formula	symmetry	system	functional	remark	result
cobalt aluminide	Cm, no. 8	+1% (010) biaxial strain	DFT-PBEsol	-	volume 11.9 Å³ per atom
ordered InSe0.5S0.5	P-6m2, no. 187	-1.5% (0001) biaxial strain	PBE+D3(BJ)	-	energy relative to the unstrained cell 3.412 meV/atom; mean in-plane stress, positive in tension -1.299 GPa
rubidium hexafluorophosphate	R-3, no. 148	-	DFT (LDA)	-	calculated band gap 7.26 eV
YScO3	P63/mmc	+0.8% uniaxial strain along [1-100]	MACE-MPA-0 (machine-learned potential)	-	volume 13.9 Å³ per atom
TaAl	P-6m2, no. 187	-	PET-OMat-S (machine-learned potential)	without LO-TO splitting	highest zone-center phonon 357 cm⁻¹
HfSnO4	P-4m2, no. 115	-	PBEsol+U	-	calculated band gap 1.63 eV
Hf4ZrC2N3	Imm2, no. 44	-1.5% (001) biaxial strain	DFT-PBE	-	density of states within about 0.2 eV of the Fermi level 0.238 states/eV per atom; energy relative to the unstrained cell 9.787 meV/atom; mean in-plane stress, positive in tension -8.609 GPa
NbV2MoS6	R3	-	DFT-PBEsol	-	formation energy -0.96 eV per atom